formula & space group & case & functional & remark & result \\
\hline
TaN & Fm-3m & in tension along [111], other stresses relaxed & DFT (r2SCAN) & in r2SCAN the structure is unstable, or nearly so, even before it's strained & strain energy (at 1% tensile strain) 0.4 meV/atom; strain energy (at 2.5% tensile strain) 2.5 meV/atom; strain energy (at 5% tensile strain) 10.1 meV/atom; strain energy (at 7.5% tensile strain) 23.1 meV/atom; strain energy (at 10% tensile strain) 39.9 meV/atom; strain energy (at 12.5% tensile strain) 59.2 meV/atom \\
gallium arsenide & F$\bar{4}$3m, No. 216 & ordered alloy with aluminum at a site fraction x = 1/4 on the gallium sublattice, neutral Ga$_{3}$AlAs$_{4}$ supercell, space group P$\bar{4}$3m, (111)[11$\bar{2}$] shear, all other stress components relaxed & DFT (r2SCAN) & - & strain energy (at 42% shear strain) 288.6 meV/atom; strain energy (at 45.5% shear strain) 320.5 meV/atom; strain energy (at 49% shear strain) 350.6 meV/atom \\
indium & I4/mmm, No. 139 & body-centred tetragonal structure, in tension along [001], other stresses relaxed & DFT (r2SCAN) & in r2SCAN the structure is unstable, or nearly so, even before it's strained & strain energy (at 1% tensile strain) 0.1 meV/atom; strain energy (at 2.5% tensile strain) 0.6 meV/atom; strain energy (at 5% tensile strain) 2.8 meV/atom; strain energy (at 7.5% tensile strain) 6.6 meV/atom; strain energy (at 10% tensile strain) 12.0 meV/atom; strain energy (at 12.5% tensile strain) 19.3 meV/atom \\
indium phosphide & F$\bar{4}$3m, No. 216 & [100] compression with full transverse and shear relaxation & DFT (r2SCAN) & - & strain energy (at 12% compressive strain) 59.5 meV/atom; strain energy (at 14% compressive strain) 78.6 meV/atom; strain energy (at 16% compressive strain) 99.6 meV/atom; strain energy (at 18% compressive strain) 122.4 meV/atom; strain energy (at 20% compressive strain) 146.8 meV/atom; strain energy (at 22% compressive strain) 172.7 meV/atom \\
Si & Fd-3m & ordered alloy with C on 1 of 16 Si sites, neutral Si15C cell of symmetry F-43m, in tension along [111], other stresses relaxed & DFT (r2SCAN) & the structure may change to another form before the highest stress & strain energy (at 10.6% tensile strain) 111.2 meV/atom; strain energy (at 11.2% tensile strain) 121.8 meV/atom; strain energy (at 12.5% tensile strain) 143.5 meV/atom; strain energy (at 15% tensile strain) 188.8 meV/atom; strain energy (at 17.5% tensile strain) 235.9 meV/atom; strain energy (at 18.8% tensile strain) 259.8 meV/atom \\
tungsten disilicide & I4/mmm, No. 139 & C11b, (001) biaxial tension, in-plane ε$_{1}$ = ε$_{2}$, out-of-plane σ$_{3}$ = 0 & DFT (r2SCAN) & - & strain energy (at 12% biaxial strain) 479.0 meV/atom \\
silica & P3$_{1}$21, No. 152 & α-quartz structure, uniaxial tension along [10$\bar{1}$0], all other stress components relaxed & DFT (r2SCAN) & past the peak, where the crystal may have given way & strain energy (at 45% tensile strain) 970.9 meV/atom \\
titanium & P6$_{3}$/mmc, No. 194 & shear plane (0001), shear direction [1$\bar{1}$00], remaining stresses zero & DFT (r2SCAN) & in r2SCAN the structure is unstable, or nearly so, even before it's strained & strain energy (at 19.2% shear strain) 84.7 meV/atom; strain energy (at 20.1% shear strain) 90.7 meV/atom; strain energy (at 21% shear strain) 90.1 meV/atom \\